Calculated properties

SevenNet-l3i5+D3(BJ) (machine-learned potential) gives Te-site Bi (site 3 of 3) in W2Mo2S5Te3 in P3m1, trigonal (site fraction 1/9) a substitution energy of 0.71 eV.